Task: estimate the r2SCAN meta-GGA result for Sr₃O₂(SO₄) [Cmc2₁].
Answer: spontaneous polarization Ps 0.6 μC/cm2, upper bound on the polarization switching barrier 2.5 meV atom⁻¹, polar well depth ΔE per atom (upper bound) 0.9 meV atom⁻¹ and nonpolar reference energy per atom above the polar state 0.9 meV atom⁻¹

Task: estimate the r2SCAN meta-GGA result for ordered In₀.₂₅Ga₀.₇₅N [P3m1].
Answer: spontaneous polarization Ps 130 μC/cm2, upper bound on the polarization switching barrier 258 meV atom⁻¹, polar well depth ΔE per atom (upper bound) 258 meV atom⁻¹, upper limit of the intrinsic coercive field 47.0 MV/cm and nonpolar reference energy per atom above the polar state 258 meV atom⁻¹

Q: What does r2SCAN+U give for Bi₃Mn₂O₇ [P2₁]?
A: The spontaneous polarization Ps is 61.2 μC/cm2 and the upper bound on the polarization switching barrier is 64.9 meV atom⁻¹.

Q: What does r2SCAN meta-GGA give for La₂Bi₄O₉ [C2]?
A: The spontaneous polarization Ps is 19.0 μC/cm2, the upper bound on the polarization switching barrier is 6.2 meV atom⁻¹, the polar well depth ΔE per atom (upper bound) is 6.2 meV atom⁻¹, the upper limit of the intrinsic coercive field is 5.4 MV/cm and the nonpolar reference energy per atom above the polar state is 6.2 meV atom⁻¹.

Q: What does r2SCAN meta-GGA give for KCa₂(HPO₄)(H₂PO₄)₃·2H₂O [P1]?
A: The spontaneous polarization Ps is 3.3 μC/cm2, the upper bound on the polarization switching barrier is 3.8 meV atom⁻¹, the polar well depth ΔE per atom (upper bound) is 3.8 meV atom⁻¹, the upper limit of the intrinsic coercive field is 26.1 MV/cm and the nonpolar reference energy per atom above the polar state is 3.8 meV atom⁻¹.

Q: What does r2SCAN+rVV10 give for ordered Mg₀.₇₅Hg₀.₂₅Se [Pmn2₁]?
A: The spontaneous polarization Ps is 50.9 μC/cm2, the upper bound on the polarization switching barrier is 79.1 meV atom⁻¹, the polar well depth ΔE per atom (upper bound) is 79.1 meV atom⁻¹, the upper limit of the intrinsic coercive field is 26.3 MV/cm and the nonpolar reference energy per atom above the polar state is 79.1 meV atom⁻¹.

Q: What does r2SCAN meta-GGA give for BiInO3 [R3c]?
A: The spontaneous polarization Ps is 107 μC/cm2, the upper bound on the polarization switching barrier is 115 meV atom⁻¹, the polar well depth ΔE per atom (upper bound) is 115 meV atom⁻¹, the upper limit of the intrinsic coercive field is 17.9 MV/cm and the nonpolar reference energy per atom above the polar state is 115 meV atom⁻¹.

Task: estimate the r2SCAN meta-GGA result for Gd3InO6 [Cmc21].
Answer: spontaneous polarization Ps 27.1 μC/cm2, upper bound on the polarization switching barrier 92.1 meV atom⁻¹, polar well depth ΔE per atom (upper bound) 92.1 meV atom⁻¹, upper limit of the intrinsic coercive field 107 MV/cm and nonpolar reference energy per atom above the polar state 92.1 meV atom⁻¹

Q: What does r2SCAN meta-GGA give for Zn(N₃)₂ [C2]?
A: The spontaneous polarization Ps is 42.2 μC/cm2, the upper bound on the polarization switching barrier is 55.4 meV atom⁻¹, the polar well depth ΔE per atom (upper bound) is 55.4 meV atom⁻¹, the upper limit of the intrinsic coercive field is 30.2 MV/cm and the nonpolar reference energy per atom above the polar state is 55.4 meV atom⁻¹.

Task: estimate the r2SCAN+U result for hexagonal perovskite BaNiO₃.
Answer: spontaneous polarization Ps 0.0 μC/cm2

Q: What does r2SCAN meta-GGA give for Sr₂CaMoO₆ [Pmmn]?
A: The spontaneous polarization Ps is 0.0 μC/cm2.

Task: estimate the r2SCAN meta-GGA result for Na₂W₂O₇ [Cmc2₁].
Answer: spontaneous polarization Ps 23.3 μC/cm2, upper bound on the polarization switching barrier 5.9 meV atom⁻¹, polar well depth ΔE per atom (upper bound) 5.9 meV atom⁻¹, upper limit of the intrinsic coercive field 5.0 MV/cm and nonpolar reference energy per atom above the polar state 5.9 meV atom⁻¹

Q: What does r2SCAN meta-GGA give for LiNbO3-type MgSnO₃?
A: The spontaneous polarization Ps is 74.3 μC/cm2, the upper bound on the polarization switching barrier is 105 meV atom⁻¹, the polar well depth ΔE per atom (upper bound) is 105 meV atom⁻¹, the upper limit of the intrinsic coercive field is 31.6 MV/cm and the nonpolar reference energy per atom above the polar state is 105 meV atom⁻¹.

Task: estimate the r2SCAN meta-GGA result for SrAl₄O₇ [Pmn2₁].
Answer: spontaneous polarization Ps 91.7 μC/cm2, upper bound on the polarization switching barrier 69.8 meV atom⁻¹, polar well depth ΔE per atom (upper bound) -10.3 meV atom⁻¹, upper limit of the intrinsic coercive field 32.5 MV/cm and nonpolar reference energy per atom above the polar state -10.3 meV atom⁻¹

Task: estimate the r2SCAN meta-GGA result for Pb₅ZrTi₄O₁₅ [Cmm2].
Answer: spontaneous polarization Ps 104 μC/cm2, upper bound on the polarization switching barrier 36.6 meV atom⁻¹, polar well depth ΔE per atom (upper bound) 36.6 meV atom⁻¹, upper limit of the intrinsic coercive field 6.4 MV/cm and nonpolar reference energy per atom above the polar state 36.6 meV atom⁻¹
As measured, PbZr0.2Ti0.8O3 (alloy, P4mm) has a spontaneous polarisation of 105 μC/cm² (along c, remanent polarisation, strained epitaxial film on SrRuO3/SrTiO3(001)).

Q: What does r2SCAN meta-GGA give for AlPO₄ [C2]?
A: The spontaneous polarization Ps is 0.0 μC/cm2, the upper bound on the polarization switching barrier is 6.3 meV atom⁻¹, the polar well depth ΔE per atom (upper bound) is 6.3 meV atom⁻¹ and the nonpolar reference energy per atom above the polar state is 6.3 meV atom⁻¹.

Task: estimate the r2SCAN+rVV10 result for rock-salt PbTe [Fm-3m].
Answer: spontaneous polarization Ps 0.0 μC/cm2

Task: estimate the r2SCAN meta-GGA result for Na2UTeO7 [Ama2].
Answer: spontaneous polarization Ps 4.7 μC/cm2, upper bound on the polarization switching barrier 36.2 meV atom⁻¹, polar well depth ΔE per atom (upper bound) 36.2 meV atom⁻¹, upper limit of the intrinsic coercive field 150 MV/cm and nonpolar reference energy per atom above the polar state 36.2 meV atom⁻¹

Task: estimate the r2SCAN+U result for Bi₂AlCrO₆ [R3].
Answer: spontaneous polarization Ps 85.6 μC/cm2, upper bound on the polarization switching barrier 32.4 meV atom⁻¹, polar well depth ΔE per atom (upper bound) 16.5 meV atom⁻¹, upper limit of the intrinsic coercive field 16.3 MV/cm and nonpolar reference energy per atom above the polar state 16.5 meV atom⁻¹

Task: estimate the r2SCAN meta-GGA result for BiGeF₇ [P2₁].
Answer: spontaneous polarization Ps 20.2 μC/cm2, upper bound on the polarization switching barrier 20.8 meV atom⁻¹, polar well depth ΔE per atom (upper bound) 20.8 meV atom⁻¹, upper limit of the intrinsic coercive field 18.2 MV/cm and nonpolar reference energy per atom above the polar state 20.8 meV atom⁻¹

Task: estimate the r2SCAN+rVV10 result for Ba4SnS5 [I4].
Answer: spontaneous polarization Ps 13.1 μC/cm2, upper bound on the polarization switching barrier 22.3 meV atom⁻¹, polar well depth ΔE per atom (upper bound) 22.3 meV atom⁻¹, upper limit of the intrinsic coercive field 14.4 MV/cm and nonpolar reference energy per atom above the polar state 22.3 meV atom⁻¹

Q: What does r2SCAN+rVV10 give for Cd2SeS [P3m1]?
A: The spontaneous polarization Ps is 50.8 μC/cm2, the upper bound on the polarization switching barrier is 86.1 meV atom⁻¹, the polar well depth ΔE per atom (upper bound) is 86.1 meV atom⁻¹, the upper limit of the intrinsic coercive field is 24.8 MV/cm and the nonpolar reference energy per atom above the polar state is 86.1 meV atom⁻¹.

Task: estimate the r2SCAN+rVV10 result for ordered WSe₀.₅S₁.₅ [P6̄m2].
Answer: spontaneous polarization Ps 0.0 μC/cm2

Q: What does r2SCAN meta-GGA give for AgCd₂GaS₄ [Pmn2₁]?
A: The spontaneous polarization Ps is 56.3 μC/cm2, the upper bound on the polarization switching barrier is 145 meV atom⁻¹, the polar well depth ΔE per atom (upper bound) is 145 meV atom⁻¹, the upper limit of the intrinsic coercive field is 33.2 MV/cm and the nonpolar reference energy per atom above the polar state is 145 meV atom⁻¹.

Task: estimate the r2SCAN+rVV10 result for K2ZnCl4 [Pna21].
Answer: spontaneous polarization Ps 0.4 μC/cm2, upper bound on the polarization switching barrier 0.0 meV atom⁻¹, polar well depth ΔE per atom (upper bound) 0.0 meV atom⁻¹ and nonpolar reference energy per atom above the polar state 0.0 meV atom⁻¹

Q: What does r2SCAN meta-GGA give for Zn₃Al₂Se₆ [R3]?
A: The spontaneous polarization Ps is 57.4 μC/cm2, the upper bound on the polarization switching barrier is 133 meV atom⁻¹, the polar well depth ΔE per atom (upper bound) is 133 meV atom⁻¹, the upper limit of the intrinsic coercive field is 41.4 MV/cm and the nonpolar reference energy per atom above the polar state is 133 meV atom⁻¹.

Task: estimate the r2SCAN+rVV10 result for BaIr₂F₁₂ [P1̄].
Answer: spontaneous polarization Ps 0.0 μC/cm2

Task: estimate the r2SCAN+rVV10 result for BaSrMgAsP [Cmc2₁].
Answer: spontaneous polarization Ps 9.8 μC/cm2, upper bound on the polarization switching barrier 80.2 meV atom⁻¹, polar well depth ΔE per atom (upper bound) 80.2 meV atom⁻¹, upper limit of the intrinsic coercive field 80.9 MV/cm and nonpolar reference energy per atom above the polar state 80.2 meV atom⁻¹

Task: estimate the r2SCAN meta-GGA result for Sr₂GaAlS₅ [Cmc2₁].
Answer: spontaneous polarization Ps 38.1 μC/cm2, upper bound on the polarization switching barrier 155 meV atom⁻¹, polar well depth ΔE per atom (upper bound) 155 meV atom⁻¹, upper limit of the intrinsic coercive field 68.0 MV/cm and nonpolar reference energy per atom above the polar state 155 meV atom⁻¹

Q: What does r2SCAN meta-GGA give for Cu₃AuS₂ [P1]?
A: The spontaneous polarization Ps is 18.6 μC/cm2, the upper bound on the polarization switching barrier is 55.5 meV atom⁻¹, the polar well depth ΔE per atom (upper bound) is 43.4 meV atom⁻¹, the upper limit of the intrinsic coercive field is 119 MV/cm and the nonpolar reference energy per atom above the polar state is 43.4 meV atom⁻¹.

Q: What does r2SCAN meta-GGA give for tilasite (CaMg(AsO₄)F)?
A: The spontaneous polarization Ps is 0.0 μC/cm2.

Q: What does r2SCAN meta-GGA give for Ca₁₂Al₁₄O₃₃ [I4̄]?
A: The spontaneous polarization Ps is 0.0 μC/cm2.